Calculated properties

* ordered Sc2In0.5Al0.25Ga0.25 (Imm2): LDA (remark: doubtful: it includes the strain energy of another functional's geometry) enthalpy of mixing ΔH_mix from the P-6m2 end members Sc4InAl and Sc4InGa -2.366 meV atom⁻¹